DFT results

| formula | case | method | remark | common logarithm of the forward rate coefficient in s⁻¹, with zero-point correction, at 125 °C | common logarithm of the forward rate coefficient in s⁻¹, with zero-point correction, at 400 °C | zero-point-corrected log10 of the reverse reaction rate in s⁻¹ at 125 °C | zero-point-corrected log10 of the reverse reaction rate in s⁻¹ at 400 °C |
|---|---|---|---|---|---|---|---|
| O vacancy near the SiO2/Si0.75Ge0.25(001) interface, Si0.75Ge0.25 coherently strained to Si | 0.1 Å into the amorphous SiO2 from interface 1, total charge 0, reaction: Si-Si + H2O → Si-OH + H-Si | r²SCAN+rVV10 + transition-state theory with a kT/h prefactor | one path at one site in one model; not checked against measurements | -5.1 | 2.5 | -20.1 | -6.4 |